DFT results

## gaseous SiH3(SMe), name: (methanethiolato)silane
B2GP-PLYP-D3(BJ)//ωB97X-D3(BJ) results
remark: not checked against measurements
vertical ionization potential: 9.17 eV
adiabatic ionization potential: 8.87 eV

## polar orthorhombic (Pca21) HfO2 with Ce on 6.25% of the cation sites, clamped to the polar phase's (111) plane at 0% biaxial strain, in its own lowest orientation, one quasi-random Hf30Ce2O64 cell
DFT-LDA results
remark: not checked against measurements
shortest edge length of the pseudo-cubic unit cell: 5.011 Å
intermediate edge length of the pseudocubic cell: 5.031 Å
length of the longest pseudocubic cell edge: 5.196 Å

## Li–Ni pair (neutral atoms, isolated), lowest state found, E(AB) − E(A) − E(B)
scalar-relativistic Hartree-Fock results
remark: not checked against measurements
interatomic potential energy U(r) at r = 0.07 Å: 10362.0 eV
interatomic potential energy U(r) at r = 0.1 Å: 6081.2 eV
interatomic potential energy U(r) at r = 0.125 Å: 4257.0 eV
interatomic potential energy U(r) at r = 0.15 Å: 3120.4 eV
interatomic potential energy U(r) at r = 0.2 Å: 1805.4 eV
interatomic potential energy U(r) at r = 0.25 Å: 1108.9 eV

## F–Tc pair (neutral atoms, isolated), lowest-lying state found, unrestricted orbitals
scalar-relativistic r2SCAN results
net number of unpaired electrons at 0.5 Å: 2
net number of unpaired electrons at 0.6 Å: 0.00
net number of unpaired electrons at 0.7 Å: 0.00
net number of unpaired electrons at 0.8 Å: 0.00
net number of unpaired electrons at 0.9 Å: 0.00
net number of unpaired electrons at 1 Å: 0.00

## substitutional P on the Ni sublattice at the Σ7 (321)/[$\bar{1}$11] STGB in CsCl-type NiAl, one solute per 0.92 nm² of GB, occupying the most loosely packed Ni site
r2SCAN meta-GGA results
remark: not checked against measurements
solute binding energy relative to a substitutional site in bulk NiAl, negative if bound: -1.65 eV

## bare Cu(111) surface relative to amorphous SiO$_{2}$ with 4.1 OH nm⁻², initial uptake of (cyclopentadienyl)tris(dimethylamido)hafnium after the inhibitor butylphosphonic acid (100 Pa; a layer with a one-molecule gap in each cell wherever it stays), p$_{precursor}$ = 10 Pa
transition-state theory on r2SCAN+rVV10 (no better than guessing on published processes) results
remark: this method missed its lab check on sticking probabilities; first steps on ideal surfaces, not a film's selectivity; one patch of a glass that a learned potential made; the slab has a lower form; this approach missed its lab check on selectivity; uptake on Cu(111) is rough; uptake on SiO2 may be too high
decadic logarithm of the uptake rate ratio r(Cu(111))/r(SiO$_{2}$) at 150 °C: -19.6
decadic logarithm of the uptake rate ratio r(Cu(111))/r(SiO$_{2}$) at 250 °C: -17.1
decadic logarithm of the uptake rate ratio r(Cu(111))/r(SiO$_{2}$) at 350 °C: -15.3

## Cl–Ar pair (neutral atoms, isolated), putative electronic ground state
scalar-relativistic r2SCAN results
highest occupied molecular orbital energy at a separation of 1.6 Å: -2.60 eV
highest occupied molecular orbital energy at a separation of 1.8 Å: -4.40 eV
highest occupied molecular orbital energy at a separation of 2 Å: -6.10 eV
highest occupied molecular orbital energy at a separation of 2.2 Å: -7.41 eV
highest occupied molecular orbital energy at a separation of 2.4 Å: -7.88 eV
highest occupied molecular orbital energy at a separation of 2.6 Å: -8.04 eV

## an interstitial O2 molecule in amorphous In-Zn oxide (In:Zn = 2:1), at a site beside a void where it rests at charge 0 as a triplet O2 molecule, with O bonded to Zn at 2.18 Å, In at 2.62 Å, and O bonded to In at 2.59 Å, Fermi level at the conduction band minimum, against O2 gas
HSE06 hybrid DFT results
remark: a learned potential made the glass; not checked against measurements, and a related check on crystals missed; without dispersion; one site in one model; includes a lasting rearrangement of the glass
energy of formation for charge state -1: 1.15 eV

## amorphous oxide with a metal composition of In:Ga:Zn = 3:1:2, O atom (bonded to 1 In and 2 Ga at 1.82 to 2.27 Å), sample 4, generated by quenching, no defect introduced
r2SCAN with semicore states results
remark: such values missed their lab check; a learned potential made the glass
NQCC C_Q for ¹⁷O: 4.65 MHz

## low-density amorphous InGaZnO$_{4}$ (5.53 g/cm³), O atom (neighbours Ga at 1.87 Å (which has 5 O), Zn at 1.92 Å (5 O), Ga at 1.93 Å (5 O)), no defects, quench #2, broadening = 1 eV, energy calibrated to expt. ZnO peak
LAK with a full core hole on r2SCAN geometries results
remark: such values missed their lab check; a learned potential made the glass
O K-edge absorption threshold (taken at a cross-section of 0.25 Mb): 532.31 eV
center of mass of the O K-edge XAS spectrum between 528 and 548 eV: 538.67 eV
oxygen K-edge absorption peak energy (1st of 3 peaks): 534.5 eV
E$_{peak}$ (O K-edge XAS, 2nd of 3 peaks): 538.0 eV
energy of the 3rd of 3 absorption maxima at the oxygen K edge: 545.6 eV

## the gas-phase dissociation RhCp(CO)(NCMe)⁺ → RhCp(NCMe)⁺ + CO, NCMe: acetonitrile
ωB97M-V//ωB97X-D3(BJ) results
remark: not checked against measurements; far from the other functionals
energy of dissociation at 0 K: 1.51 eV

## F⁺ fragment ion production via e⁻ + AuF$_{2}$ → AuF + F⁺ + 2e⁻ in the gas phase
CCSD(T)//ωB97X-D3(BJ) results
remark: not checked against measurements; includes a large, rough spin-orbit shift
thermochemical threshold at 0 K: 20.18 eV